Calculated properties

formula, system, method, smallest bonded Ge–O distance [Å], longest Ge–O bond length [Å], d(Ge–F) [Å]
fluorinated (110)-oriented rutile GeO2 with surface F densities of 5.6 nm⁻² (terminal) and 5.6 nm⁻² (bridging), surface Ge atom (bonded to 4 O and 2 F; 1.9 Å below the surface's top heavy atom; one of 6 alike), r²SCAN+rVV10, 1.84, 1.86, 1.92